Calculated properties

Ca2PdAu3In2 in P3m1 was studied in vdW-DF3-opt2 (remark: doubtful: it includes the strain energy of another functional's geometry), where its formation enthalpy equals -0.65 eV atom⁻¹.
Within MACE-MPA-0 (machine-learned potential), GaAl6P7 in R3m, no. 160 is found to have a formation enthalpy of -0.60 eV atom⁻¹.
Within SevenNet-l3i5 (machine-learned potential), Fe2Co4AlZn in P4/nmm is found to have a formation enthalpy of -0.26 eV atom⁻¹.
Within r2SCAN+rVV10, CaIr2Sn7 in I4/mmm is found to have a formation enthalpy of -0.31 eV atom⁻¹.
Within DFT-r2SCAN, InGa2AlSb4 in I-4, no. 82 is found to have a formation enthalpy of -0.23 eV atom⁻¹.
Within DFT-HSE06, Ga2AlN2As in Imm2, no. 44 (remark: doubtful: it includes the strain energy of another functional's geometry) is found to have a formation enthalpy of -0.43 eV atom⁻¹.
OsNi4 in Immm, no. 71 was studied in vdW-DF2, where its formation enthalpy equals 0.06 eV atom⁻¹.
ZrO2 in C2/m, no. 12 was studied in DFT-r2SCAN, where its formation enthalpy equals -3.71 eV atom⁻¹. Experimentally, ZrO2 (phase not stated) has a formation enthalpy of -258.2 kcal/mol (298 K).
Zr2CuAs2 in P63/mmc, no. 194 was studied in DFT-HSE06, where its formation enthalpy equals -0.94 eV atom⁻¹.
Within r2SCAN+D3(BJ), Ti2SnPtS8 in P2/m, no. 10 is found to have a formation enthalpy of -0.98 eV atom⁻¹.
FeGe4O4 in Ibam, no. 72 was studied in DFT (LDA) (remark: doubtful: it includes the strain energy of another functional's geometry), where its formation enthalpy equals -0.92 eV atom⁻¹.
Within PET-OMat-S (machine-learned potential), rock-salt HfN in Fm-3m is found to have a formation enthalpy of -1.81 eV atom⁻¹. As measured, HfN (Fm-3m) has a formation enthalpy of -1.91 eV/atom (B1, 298 K).
MgTiO3 in I4/m, no. 87 was studied in DFT-r2SCAN, where its formation enthalpy equals -3.13 eV atom⁻¹. In the lab, MgTiO3 (geikielite, R-3) shows a formation enthalpy of -1572.6 kJ/mol (298.15 K).
Within r2SCAN+rVV10, Hf2Pd2SiGe3 in Amm2 is found to have a formation enthalpy of -0.44 eV atom⁻¹.
Within DFT-PBEsol, Ga7P6Sb in R3m, no. 160 is found to have a formation enthalpy of -0.32 eV atom⁻¹.
Pb2AlNbO6 in Fm-3m, no. 225 was studied in MS0, where its formation enthalpy equals -2.26 eV atom⁻¹.